Computed values

Hf₃NbCN₃ (Amm2) was studied in PBEsol+DMFT, where its largest lasting moment of a d shell in the paramagnet equals 0.157 μB, its largest instantaneous moment of a d shell equals 1.631 μB and its mass enhancement of the quasiparticles equals 1.072.

POF (P4₁2₁2) was studied in PET-OMat-S (machine-learned potential), where its volume equals 16.6 Å³ per atom.

Within hybrid DFT (HSE06), Mn₅Al₆ (Immm) (remark: doubtful) is found to have a volume of 15.7 Å³ per atom.

Hf2IrRhPd2Ga2 (P-4m2) was studied in TPSS (remark: doubtful: it includes the strain energy of another functional's geometry), where its formation energy equals -0.79 eV per atom.

Within DFT-PBEsol, In₂O₃ (Cmcm) is found to have a formation energy of -1.52 eV per atom. Measurements on In2O3 (C-M2O3 type, Ia-3) find a formation enthalpy of -926 kJ/mol (298 K).

MgSnSSe (P6₃mc) was studied in r2SCAN+rVV10, where its computed band gap equals 1.35 eV.

Within DFT-PBEsol, GaVSe₄ (P2₁2₁2) is found to have a density of 5.976 g/cm³ and a mean distance to the nearest neighbour of 2.446 Å.

Within DD-RSH-CAM, As₂SO₂ (P1) (P1 ordered phase, 67% dissimilar pairs) is found to have a computed band gap of 4.82 eV.